{"compound": "MoReSn2S8", "space_group": "P3m1", "system": "+1.2% uniaxial strain along [11-20]", "method": "PBE+D3(BJ)", "a-axis length [Å]": 3.388, "unit cell dimension c [Å]": 23.54, "volumetric mass density [g/cm3]": 5.458, "average nearest-neighbor distance [Å]": 2.491, "minimum first-shell distance around Re [Å]": 2.413, "longest Re–neighbour distance in the first coordination sphere [Å]": 2.424}